formula & symmetry & system & theory & remark & result \\
\hline
AsMg2RbS & #119 & - & HSE & - & calculated band gap 1.6 eV \\
ScInO3 & R-3 & (0001) surface, 14.2 Å film & MACE-MPA-0 (machine-learned potential) & - & surface energy σ 1.3 J m-2 \\
In4N3P & #215 & Te substituting for P, 1 out of 4 & GGA-PBE & doubtful & ΔE_sub 0.7 eV \\
rock-salt InN & Fm-3m & (001) surface, 4.7 Å film & LDA & - & density of states within about 0.2 eV of the Fermi energy 0.095 states/eV per atom \\